First-principles data

Calculations on a sheet of γ-H4NBr (space group P4/nmm) (2 layers) with r2SCAN+D3(BJ) yield a m_e* of 0.44 mₑ. With HSE06, we obtain for Mn substituting for Na in WNiLaNaO6 (space group P2_1/m) (1 in every 4 substituted) a calculated widest gap in the density of states around E_F of 3.495 eV, a calculated ε(lowest unoccupied) − ε(highest occupied) of 0.000 eV, a total spin magnetic moment of the cell of 12 Bohr magnetons and a highest spin moment of any atom of 4.424 Bohr magnetons. With LDA, we obtain for Li substituting for Zr in cubic BaZrO3 (space group Pm-3m) (1 in 8) (remark: doubtful: the moment doesn't fit the electron count, so bands are partly filled on this k-mesh) a total spin magnetic moment of the cell of 2.589 Bohr magnetons and a highest spin moment of any atom of 0.279 Bohr magnetons. Calculations on Ru substituting for Pt (11-fold site) in diplatinum silicide (space group P31m) (1 in every 18 substituted) with PET-MAD-S 1.6 (machine-learned potential) yield a substitutional energy of 0.56 eV. Calculations on a neutral native Pb interstitial in ordered PbS0.5Se0.25Te0.25 (space group C2) (simulation box of 32 atoms) with r2SCAN yield a largest atomic shift in the host crystal of 1.554 Å. With HSE06, we obtain for a TiCr2Ag2Se6(10-10) slab (space group P-31m) (d_slab = 16.3 Å) a highest spin moment of any atom of 3.168 Bohr magnetons. With LDA, we obtain for a two-dimensional crystal of PtSnO4 an electron affinity (EA) of 5.70 eV. Calculations on SnAgTlFCl5 (space group Imm2) with LDA yield a calculated E_gap of 1.43 eV. With PBEsol+DMFT, we obtain for an AlNiPtCo(11-20) slab (space group R3m) (d_slab = 5.4 Å) a largest lasting magnetic moment of any d shell in the paramagnetic regime of 1.302 Bohr magnetons, a max. instantaneous d moment of 1.721 Bohr magnetons and a quasiparticle mass renormalization of 3.113. With HSE06+D3, we obtain for a two-dimensional crystal of ordered ZrS1.75Se0.25 (space group Cm) (number of layers: 1) an average nearest-neighbor distance of 2.566 Å, a separation of the outermost nuclei along the surface normal of 3.064 Å and an a of 7.360 Å. Calculations on a Cu2AgMg(1 0 0) slab (space group I-4m2) (d_slab = 3.8 Å) with r2SCAN+D4 yield a surface energy per unit area of 1.27 J/m². Calculations on a PtCo2Fe3(10-10) slab (space group P-3m1) (d_slab = 7.0 Å) with EAM (force field) yield a surface energy per unit area of 2.27 J/m².